AuCaSb in P6₃/mmc by r²SCAN+rVV10 → ρ 7.91 g/cm³, decomposition energy ΔEd (compound minus competing phases) 10 meV/atom, cohesive energy per atom 3.84 eV atom⁻¹, D(EF) 0.039 per eV per atom
LaCuSb2 in P4/nmm by r²SCAN+rVV10 → ρ 7.48 g/cm³, decomposition energy ΔEd (compound minus competing phases) -15 meV/atom, cohesive energy per atom 4.33 eV atom⁻¹, D(EF) 0.35 per eV per atom
Hg₃AuCaCs in P6/mmm by DFT-r2SCAN → ρ 8.54 g/cm³, decomposition energy ΔEd (compound minus competing phases) 43 meV/atom, cohesive energy per atom 1.70 eV atom⁻¹, D(EF) 0.44 per eV per atom
NaCa2 in I4/mmm by DFT-r2SCAN → ρ 1.39 g/cm³, decomposition energy ΔEd (compound minus competing phases) 49 meV/atom, cohesive energy per atom 1.70 eV atom⁻¹, D(EF) 0.90 per eV per atom
BaI₂·2H₂O in C2/c by DFT-r2SCAN → ρ 4.18 g/cm³, decomposition energy ΔEd (compound minus competing phases) -6 meV/atom, cohesive energy per atom 3.60 eV atom⁻¹; vs lab value: density = 4.205 g/cm³
Zr₂HfSc in P6̄m2 by DFT-r2SCAN → ρ 7.18 g/cm³, decomposition energy ΔEd (compound minus competing phases) 34 meV/atom, cohesive energy per atom 5.43 eV atom⁻¹, D(EF) 1.06 per eV per atom
CaBaAs₂O₇ in P1̄ by r²SCAN+rVV10 → ρ 4.50 g/cm³, cohesive energy per atom 5.11 eV atom⁻¹
NaLi2VO4 in Pmn21 by r²SCAN+rVV10 → ρ 2.77 g/cm³, decomposition energy ΔEd (compound minus competing phases) -4 meV/atom, cohesive energy per atom 5.10 eV atom⁻¹
NbYBa₂O₆ in Fm3̄m by DFT-r2SCAN → ρ 6.06 g/cm³, decomposition energy ΔEd (compound minus competing phases) -68 meV/atom, cohesive energy per atom 6.56 eV atom⁻¹; vs lab value: density = 6.11 g/cm³
NiPt₂Si in I4/mcm by DFT-r2SCAN → ρ 14.76 g/cm³, decomposition energy ΔEd (compound minus competing phases) 126 meV/atom, cohesive energy per atom 5.63 eV atom⁻¹, D(EF) 0.21 per eV per atom
LiAlTe₂O₆ in P2₁ by DFT-r2SCAN → ρ 4.90 g/cm³, decomposition energy ΔEd (compound minus competing phases) 20 meV/atom, cohesive energy per atom 4.50 eV atom⁻¹
O3-NaTiO2 in R-3m by DFT-r2SCAN → ρ 4.02 g/cm³, decomposition energy ΔEd (compound minus competing phases) -5 meV/atom, cohesive energy per atom 5.56 eV atom⁻¹, D(EF) 0.29 per eV per atom
antiperovskite PbLa₃C by DFT-r2SCAN → ρ 7.30 g/cm³, decomposition energy ΔEd (compound minus competing phases) -26 meV/atom, D(EF) 0.49 per eV per atom
RhNaKH₅ in Pmmm by DFT-r2SCAN → ρ 2.67 g/cm³, decomposition energy ΔEd (compound minus competing phases) 42 meV/atom, cohesive energy per atom 2.72 eV atom⁻¹
Na3PO2S2 in Cm by r²SCAN+rVV10 → ρ 2.23 g/cm³, cohesive energy per atom 4.07 eV atom⁻¹
HgCa₃C₂ in P4/mmm by DFT-r2SCAN → ρ 4.18 g/cm³, cohesive energy per atom 3.96 eV atom⁻¹, D(EF) 0.48 per eV per atom
Ir₃Zr₅P in P6₃/mcm by DFT-r2SCAN → ρ 10.62 g/cm³, decomposition energy ΔEd (compound minus competing phases) 116 meV/atom, cohesive energy per atom 6.85 eV atom⁻¹, D(EF) 0.63 per eV per atom
SrS₃ in Aea2 by DFT-r2SCAN → ρ 3.03 g/cm³, decomposition energy ΔEd (compound minus competing phases) 33 meV/atom
PtBa₂ in Pa3̄ by DFT-r2SCAN → ρ 6.53 g/cm³, decomposition energy ΔEd (compound minus competing phases) 58 meV/atom, cohesive energy per atom 3.92 eV atom⁻¹, D(EF) 0.41 per eV per atom
RaSrAs2 in P63/mmc by r²SCAN+rVV10 → ρ 5.48 g/cm³, decomposition energy ΔEd (compound minus competing phases) 7 meV/atom, cohesive energy per atom 3.65 eV atom⁻¹
ZrBeB in I41md by DFT-r2SCAN → ρ 5.24 g/cm³, decomposition energy ΔEd (compound minus competing phases) 31 meV/atom, cohesive energy per atom 5.84 eV atom⁻¹, D(EF) 0.41 per eV per atom
PtSiS in Pbca by DFT-r2SCAN → ρ 8.53 g/cm³, decomposition energy ΔEd (compound minus competing phases) 28 meV/atom, cohesive energy per atom 5.24 eV atom⁻¹
PdMoHf₄ in P4/mmm by DFT-PBE → ρ 12.98 g/cm³, decomposition energy ΔEd (compound minus competing phases) 76 meV/atom, cohesive energy per atom 6.17 eV atom⁻¹, D(EF) 1.26 per eV per atom
AlPt₃KSi in P6̄m2 by DFT-PBE → ρ 10.29 g/cm³, decomposition energy ΔEd (compound minus competing phases) 56 meV/atom, cohesive energy per atom 4.89 eV atom⁻¹, D(EF) 0.23 per eV per atom
Ti5MoCuGe in Pmm2 by DFT-r2SCAN → ρ 6.35 g/cm³, decomposition energy ΔEd (compound minus competing phases) 82 meV/atom, cohesive energy per atom 4.85 eV atom⁻¹, D(EF) 0.92 per eV per atom
BaLaSbSe in F-43m by DFT-r2SCAN → ρ 5.46 g/cm³, decomposition energy ΔEd (compound minus competing phases) 77 meV/atom, cohesive energy per atom 4.64 eV atom⁻¹
RbB₂F₇ in C2 by DFT-r2SCAN → ρ 2.51 g/cm³
ZnMo₃Hf₂ in P4/mmm by DFT-r2SCAN → ρ 11.42 g/cm³, cohesive energy per atom 5.29 eV atom⁻¹, D(EF) 0.841 per eV per atom
Sc2WO6 in P21212 by DFT-r2SCAN → ρ 5.81 g/cm³, decomposition energy ΔEd (compound minus competing phases) 6 meV/atom, cohesive energy per atom 6.88 eV atom⁻¹
Pt₂LaB in P6₂22, without spin polarization by DFT-r2SCAN → ρ 12.63 g/cm³, cohesive energy per atom 6.36 eV atom⁻¹, D(EF) 0.256 per eV per atom
rhombohedral NaAsF6 in R-3 by DFT-r2SCAN → ρ 3.24 g/cm³, decomposition energy ΔEd (compound minus competing phases) -184 meV/atom, cohesive energy per atom 3.74 eV atom⁻¹
AsSeI in P212121 by r²SCAN+rVV10 → ρ 5.21 g/cm³, decomposition energy ΔEd (compound minus competing phases) 8 meV/atom, cohesive energy per atom 2.58 eV atom⁻¹